compound  space group  method  formation energy [eV per atom]
Ti6BSb2  P-62m  MACE-MPA-0 (machine-learned potential)  -0.50